DFT results

r2SCAN predicts that an O atom (bonded to 1 Ga and 3 Zn; 3.18 Å from the defect) at an O vacancy holding one H (charge -1; as H on metal; the missing O was bonded to 2 Ga and 2 Zn; nearest metals Ga at 1.1 Å, Ga at 1.7 Å, Zn at 2.3 Å, Zn at 2.4 Å and Zn at 3.5 Å) in amorphous Ga-Zn oxide (Ga:Zn = 1:1) (remark: not checked against measurements; a learned potential made the glass; metals trap two of the electrons; without the cell's charged background, about 0.2 eV higher per unit of positive charge; with the core hole its sign may differ) has an initial-state O 1s core-level binding energy shift relative to the O average in the defect-free film of 0.17 eV and an initial-state O 1s core-level shift (CLS) from the same atom's binding energy in the pristine structure of -0.21 eV.

r2SCAN predicts that an O atom (bonded to 4 In; 3.43 Å from the defect) at interstitial H (charge -1; as H on metal; nearest metals In at 1.8 Å, In at 2.3 Å, In at 2.5 Å, In at 3.1 Å and In at 3.1 Å) in amorphous indium zinc oxide with an atomic In:Zn ratio of 5:1 (remark: not checked against measurements; a learned potential made the glass; usually not the lowest form at this charge; includes a lasting rearrangement of the glass; without the cell's charged background, about 0.2 eV higher per unit of positive charge; with the core hole its sign may differ) has an initial-state O 1s core-level binding energy shift relative to the O average in the defect-free film of 0.58 eV and an initial-state O 1s core-level shift (CLS) from the same atom's binding energy in the pristine structure of 0.22 eV.